Within DFT-HSE06, Sn on Zn's site next to a vacancy of Zn in wurtzite ZnO in P63mc (charge +2, spin 1, about Cs symmetry, nucleus: Zn with 4 O at 1.94 to 2.02 Å, 2.02 Å from the atom with the most spin, mean of 2 alike) is found to have a quadrupole coupling constant of ⁶⁷Zn of 18.7 MHz, a η$_{Q}$ of 0.10, a site spin magnetisation (Voronoi-cell integration) of 0.007 electrons, an atomic s spin population ρ$_{s}$ (PAW sphere) of -0.004 electrons, an integrated p spin density inside the atomic PAW sphere of -0.006 electrons and a d-orbital spin population in the atom's PAW sphere of 0.017 electrons.
An Al–vacancy defect pair (Al$_{Zn}$–V$_{In}$) in IGZO (InGaZnO$_{4}$) in #10 (Ga and Zn ordered in rows, charge -1, spin 1/2, on the In site with 6 O at a mean 2.19 Å, about Cs symmetry, nucleus: Zn with 5 O at 1.96 to 2.22 Å, 2.02 Å from the atom with the most spin) was studied in PBEsol on HSE06 geometries, where its quadrupole coupling constant of ⁶⁷Zn equals -12.8 MHz and its site spin magnetisation (Voronoi-cell integration) equals 0.042 electrons.